Relaxed structures from a DFT study of amorphous Ta72Al18C10; melt-quenched

They can include metastable forms, forms that only their symmetry keeps from distorting, and reference structures, such as a clean host or a free molecule. Many lattices were held, and may come from another functional. Learned potentials proposed many of the starting structures, and made any amorphous part.

A cell of the glass (25 Al, 14 C and 101 Ta atoms), relaxed in PBEsol with its volume free:
140
Lattice="13.1767 0 0 0 13.1767 0 0 0 13.1767" pbc="T T T"
Ta 5.279 11.933 0.217
Ta 4.325 3.506 0.328
Ta 1.997 7.717 0.299
Ta 2.26 12.818 0.334
Ta 12.973 5.418 0.38
Al 8.108 2.789 0.632
Ta 12.891 0.431 0.658
Ta 6.645 7.34 0.844
Ta 12.603 8.224 0.837
Ta 7.786 10.76 0.817
Ta 10.54 1.683 1.005
Ta 1.373 2.781 0.993
Al 10.291 12.177 0.959
Ta 10.141 6.846 1.111
Ta 0.182 10.864 1.342
Ta 4.171 0.998 1.531
Al 2.576 5.4 1.557
Ta 7.991 5.231 1.711
Ta 2.782 10.079 1.687
Ta 10.566 9.612 1.794
C 0.698 6.613 1.884
Ta 8.331 0.549 1.959
Ta 11.312 4.254 2.061
Al 4.168 7.764 2.143
Al 5.289 5.277 2.331
Ta 6.089 2.631 2.524
Al 8.241 8.547 2.479
Ta 5.888 9.958 2.868
Ta 1.536 0.319 2.956
Ta 11.856 12.359 3.017
Ta 6.265 12.797 3.024
C 1.308 2.494 3.091
Al 3.308 3.137 3.106
Ta 9.183 3.091 3.158
Ta 0.787 4.581 3.192
Ta 12.355 2.024 3.342
Ta 12.044 6.753 3.284
Ta 1.547 7.855 3.346
Al 3.714 11.92 3.314
Ta 8.914 11.202 3.354
Al 12.421 9.395 3.563
Al 9.479 5.847 3.848
Ta 6.279 7.389 4.065
Ta 3.412 5.879 4.332
C 6.966 11.195 4.305
Ta 7.005 4.746 4.43
Ta 3.727 9.233 4.419
Ta 1.134 10.871 4.378
Ta 9.978 8.423 4.482
Al 11.714 4.306 4.647
Ta 10.08 0.835 4.672
Ta 4.454 0.944 4.747
Ta 7.317 2.041 4.933
Ta 1.487 2.27 5.204
Ta 12.873 0.098 5.323
C 4.532 7.45 5.324
Ta 10.963 11.048 5.28
Al 0.468 6.086 5.399
Ta 4.702 3.453 5.542
Ta 7.704 9.605 5.537
Ta 5.247 11.433 5.608
Ta 7.793 12.674 5.669
Ta 2.356 12.672 5.839
Al 9.414 3.891 5.872
Ta 12.894 8.571 6.135
Ta 10.898 6.315 6.244
Ta 5.445 5.918 6.51
Ta 8.208 6.636 6.53
Ta 2.614 7.307 6.497
Ta 2.162 4.483 6.751
Ta 5.424 8.804 6.823
Ta 12.086 2.884 6.875
Ta 2.733 10.104 6.898
Ta 13.09 11.085 7.147
Al 3.17 1.847 7.224
Al 7.081 3.795 7.155
Ta 10.08 9.032 7.151
Al 11.147 0.272 7.273
C 1.135 2.688 7.347
Ta 8.855 1.7 7.361
Ta 5.941 1.171 7.454
Al 9.455 11.539 7.543
C 4.764 10.685 7.609
C 11.658 7.682 7.715
Ta 0.64 0.682 7.955
Ta 12.844 5.938 8.144
Ta 4.525 4.053 8.227
Ta 6.801 11.226 8.152
Ta 3.889 12.534 8.198
Ta 9.583 4.239 8.634
C 11.9 3.978 8.733
Ta 1.502 8.418 8.748
Ta 4.476 7.139 8.787
Ta 7.488 8.461 8.781
Ta 10.097 7 9.086
Al 2.241 5.704 9.179
Ta 6.982 5.65 9.169
Ta 0.797 3.414 9.329
Ta 12.107 9.156 9.251
Ta 1.606 11.342 9.444
Ta 8.85 0.153 9.508
Ta 11.387 1.934 9.462
Al 11.929 12.056 9.561
Al 4.159 1.807 9.695
Ta 4.404 10.007 9.665
Ta 6.714 2.725 9.842
Ta 9.554 10.102 9.934
Ta 6.025 12.873 10.225
C 8.112 4.211 10.383
C 2.341 9.548 10.385
Ta 0.58 0.931 10.722
Ta 4.419 4.775 10.709
Ta 11.474 4.871 10.651
Ta 0.29 6.697 10.822
C 7.578 1.111 10.962
Ta 3.091 7.618 11.002
Ta 3.394 12.77 11.023
Ta 6.104 7.458 11.101
Ta 6.923 10.391 11.067
Ta 9.237 2.56 11.257
Ta 8.817 6.05 11.297
Ta 0.476 9.204 11.512
C 4.856 11.135 11.462
C 5.337 3.033 11.585
Al 11.095 7.759 11.639
Ta 11.136 0.277 11.741
Al 2.707 2.147 11.86
Al 0.279 11.79 11.867
Ta 2.001 4.901 12.041
C 8.825 10.578 11.981
Ta 8.511 12.711 12.124
Ta 12.352 2.851 12.242
Al 2.86 10.39 12.162
Ta 10.994 10.524 12.241
Ta 6.832 4.558 12.282
Ta 6.201 1.404 12.603
Ta 8.601 8.516 12.572
Al 10.095 4.39 12.986
Ta 4.442 6.216 13.015
Ta 5.054 9.216 13.041

A cell of the glass (25 Al, 14 C and 101 Ta atoms), relaxed in PBEsol with its volume free:
140
Lattice="13.1761 0 0 0 13.1761 0 0 0 13.1761" pbc="T T T"
Ta 5.568 4.768 0.146
Ta 4.018 10.647 0.072
Ta 8.683 12.374 0.272
Ta 9.883 6.487 0.523
Ta 11.88 8.261 0.546
Ta 1.435 9.259 0.464
C 10.636 11.609 0.546
Ta 2.822 4.717 0.702
Al 12.566 11.041 0.796
Ta 1.784 1.962 0.904
Ta 5.875 12.618 0.875
Al 9.466 2.06 1.18
Ta 8.616 8.778 1.234
Al 5.939 9.056 1.254
Ta 4.532 2.214 1.41
Ta 12.528 5.748 1.662
Al 3.196 12.959 1.8
Ta 12.056 2.787 1.927
C 6.359 1.294 1.953
Al 0.585 13.027 2.044
Ta 10.963 0.058 2.111
Al 3.59 8.917 2.158
C 2.856 3.217 2.283
Ta 5.005 6.696 2.296
Ta 10.414 10.382 2.318
Ta 2.078 6.763 2.429
Ta 7.212 3.244 2.52
Al 9.879 4.493 2.466
Ta 7.721 6.337 2.659
Ta 7.355 10.957 2.702
Ta 8.086 0.422 2.792
Ta 1.789 10.673 2.811
Al 4.618 11.091 2.794
Ta 12.911 8.91 2.904
Al 1.174 4.044 3.047
Ta 4.383 4.306 3.323
Ta 10.56 7.12 3.254
Ta 5.346 0.576 3.672
C 6.681 4.763 3.847
Al 8.753 8.978 3.879
C 3.676 6.278 3.958
Ta 6.147 8.735 3.986
Ta 12.386 11.686 3.974
Ta 13.041 1.531 4.073
Ta 2.953 2.08 4.12
Ta 9.852 2.239 4.266
Ta 11.958 4.614 4.345
C 7.291 12.183 4.385
Ta 2.096 12.662 4.611
Ta 3.223 8.29 4.695
Ta 9.616 12.121 4.747
Ta 0.123 7.226 4.851
Ta 8.727 4.805 5.05
Ta 5.735 6.15 5.096
Ta 6.357 3.028 5.173
Ta 11.103 9.367 5.179
Ta 5.161 11.418 5.298
C 11.928 2.741 5.37
Ta 2.271 5.512 5.359
Al 0.749 9.848 5.451
C 0.012 12.93 5.484
Ta 7.194 0.364 5.928
C 9.337 0.708 5.947
Ta 8.116 7.393 5.891
Ta 7.649 10.427 5.922
Ta 10.792 6.666 6.121
Ta 1.015 3.023 6.204
Ta 11.449 0.932 6.37
Ta 4.055 3.683 6.439
C 9.865 10.701 6.377
Ta 4.018 0.679 6.468
Ta 5.235 8.973 6.516
Ta 2.885 11.04 6.769
Ta 10.958 3.838 6.965
Ta 11.937 11.464 6.996
Ta 8.71 2.44 7.114
Ta 13.136 5.702 7.118
Ta 1.12 0.117 7.247
Al 4.29 6.309 7.23
Ta 2.029 7.997 7.197
Ta 6.786 4.781 7.448
Ta 12.493 8.615 7.582
Ta 9.082 12.234 7.642
Al 5.985 2.137 7.711
Ta 9.65 9.059 7.812
Ta 5.725 12.21 7.949
C 12.407 0.488 8.212
C 11.022 7.162 8.197
Ta 6.707 7.537 8.243
Ta 2.187 4.964 8.263
Al 2.65 2.142 8.441
Ta 9.133 6.101 8.437
Ta 13.022 2.64 8.584
Ta 4.2 9.867 8.746
Ta 1.058 10.462 8.778
Al 7.128 10.132 8.873
Al 4.62 4.095 9.139
Al 7.732 0.82 9.167
Ta 10.548 0.751 9.2
Al 3.499 7.361 9.33
Al 11.655 5.147 9.382
Ta 2.873 12.416 9.536
Ta 11.125 10.735 9.623
Ta 9.426 3.47 9.656
Ta 0.715 7.195 9.738
Ta 4.869 1.137 9.885
Ta 13.156 12.849 9.986
Ta 11.031 7.85 10.225
Ta 6.648 5.75 10.322
Ta 6.771 3.047 10.431
Al 8.365 8.365 10.489
Ta 8.779 11.759 10.493
Al 0.984 4.493 10.601
Ta 5.26 11.301 10.706
Ta 11.919 2.593 10.888
Ta 5.535 8.442 10.86
Ta 1.589 1.655 11.024
Ta 2.671 9.424 11.026
Ta 3.585 5.612 11.169
Al 9.322 5.831 11.154
Ta 12.979 9.699 11.368
Al 6.789 0.018 11.523
C 3.284 11.564 11.479
Al 9.18 1.484 11.592
Ta 3.891 3.026 11.792
Ta 11.112 12.581 11.804
Ta 12.095 6.032 11.929
C 5.365 6.497 11.912
Ta 10.143 9.898 12.316
Ta 3.911 0.359 12.366
Ta 1.378 6.846 12.45
Ta 7.158 10.283 12.409
Ta 1.422 12.018 12.353
Ta 10.749 3.893 12.887
Ta 7.15 7.124 12.923
Ta 12.72 1.051 13.003
Al 0.313 3.864 12.976
Ta 8.149 4.338 13.144
Ta 3.921 7.578 13.124
Ta 6.916 1.959 13.155

A cell of the glass (25 Al, 14 C and 101 Ta atoms), relaxed in PBEsol with its volume free:
140
Lattice="13.1964 0 0 0 13.1964 0 0 0 13.1964" pbc="T T T"
Ta 13.188 8.861 0.079
Ta 11.606 11.051 0.095
Ta 11.999 3.444 0.285
Ta 7.96 7.154 0.523
Al 10.554 1.12 0.727
C 8.503 5.091 0.746
Al 5.743 1.65 0.924
Ta 6.68 11.887 0.95
Al 9.426 3.36 1.178
Ta 4.974 7.003 1.159
Al 2.655 8.391 1.209
Ta 2.119 13.148 1.318
Ta 3.244 2.493 1.454
Ta 9.133 9.97 1.459
Ta 1.222 10.696 1.539
Ta 10.879 7.761 1.561
Ta 6.885 4.113 1.785
Al 6.564 9.187 1.796
Ta 2.017 5.517 1.909
Ta 4.203 10.679 1.865
Ta 12.699 13.166 2.078
Ta 8.011 1.209 2.224
Ta 12.036 5.282 2.228
Ta 0.642 2.787 2.508
Ta 9.85 12.437 2.542
Al 4.455 4.806 2.565
Ta 9.299 5.71 2.708
Ta 0.413 8.011 2.727
Ta 4.822 13.17 2.757
Ta 11.667 10.373 2.856
C 2.775 12.011 3.023
Ta 10.969 2.274 3.243
Ta 6.528 6.661 3.335
Ta 5.333 2.415 3.641
Ta 8.592 8.402 3.596
Al 2.634 9.264 3.646
Ta 7.027 11.347 3.606
C 12.396 3.809 3.823
Ta 2.19 0.78 4.078
Ta 0.943 11.174 4.13
Ta 8.314 3.453 4.21
Ta 3.218 6.742 4.152
Ta 11.303 7.587 4.232
Ta 5.188 8.976 4.154
Ta 0.453 5.564 4.317
C 12.82 9.332 4.33
Ta 2.885 3.738 4.424
Al 7.13 0.847 4.71
Ta 9.455 10.735 4.771
Ta 3.949 11.416 4.787
Al 12.46 0.017 4.862
Ta 9.617 0.157 5.036
Ta 5.649 4.741 5.059
Ta 10.915 4.771 5.074
Ta 0.397 2.921 5.419
Ta 8.274 6.22 5.478
Ta 0.892 8.204 5.624
Ta 4.711 0.522 5.689
C 0.997 0.865 5.816
C 3.733 5.457 5.752
Al 7.231 9.32 5.852
C 7.439 4.243 6.037
Ta 11.937 10.297 6.03
Al 11.054 2.168 6.102
Al 9.751 8.517 6.229
Ta 5.242 7.191 6.33
Ta 2.994 9.553 6.356
Ta 6.778 11.926 6.39
Ta 1.705 5.316 6.554
Ta 1.326 12.091 6.685
Ta 2.78 1.853 6.773
Ta 6.084 2.668 6.848
Ta 12.145 7.038 6.858
Ta 9.135 3.65 7.112
Al 8.283 1.037 7.298
Ta 13.152 1.209 7.633
Ta 9.842 11.878 7.586
Al 3.907 11.959 7.572
Ta 4.141 4.659 7.653
Ta 9.849 6.27 7.779
Ta 5.209 9.577 7.795
Ta 11.999 4.056 7.869
Ta 7.049 5.205 7.987
Al 7.595 7.864 7.968
Ta 2.588 7.606 8.104
C 7.815 12.443 8.174
Al 13.174 9.117 8.273
Ta 1.569 3.29 8.67
Ta 5.971 0.15 8.798
Al 0.506 5.982 8.833
Ta 10.352 9.03 8.785
Ta 10.608 1.571 8.853
Ta 7.707 10.459 8.93
Ta 5.166 6.87 9.035
Ta 12.63 12.034 8.977
Ta 2.201 0.265 9.126
Al 4.212 2.325 9.073
Ta 2.087 10.475 9.18
Ta 7.489 2.678 9.48
C 10.66 12.631 9.455
Ta 9.632 4.538 9.837
C 11.398 3.256 9.854
Ta 8.658 0.033 9.98
Ta 11.42 6.911 10.014
C 7.416 4.931 10.088
Al 5.388 4.396 10.299
Ta 2.77 5.252 10.328
Al 6.032 9.106 10.323
Ta 4.145 11.509 10.343
Ta 13.09 1.878 10.416
Al 3.593 8.46 10.493
C 6.855 0.879 10.636
Ta 8.368 7.052 10.562
Ta 9.943 10.874 10.576
Al 1.066 7.791 10.712
C 1.408 3.564 10.799
Ta 12.598 4.601 10.899
Ta 12.7 10.104 10.868
Ta 2.596 1.782 11.439
Ta 6.495 12.03 11.436
Ta 5.291 1.9 11.549
Al 10.324 2.625 11.53
Ta 1.046 12.446 11.491
Ta 11.354 13.194 11.475
Ta 5.652 6.808 11.821
Ta 7.48 4.46 12.133
Ta 10.373 8.39 12.192
Ta 2.378 10.271 12.203
Ta 7.7 9.54 12.26
Ta 7.871 1.591 12.459
Al 2.819 6.577 12.62
C 9.645 10.349 12.631
Ta 10.268 5.54 12.718
Ta 4.962 9.603 12.706
Ta 1.519 4.003 12.869
Ta 9.011 12.34 12.925
Ta 4.136 12.701 12.897
Ta 4.541 4.419 12.991
Ta 13.11 6.373 12.984
Al 0.387 1.394 13.113
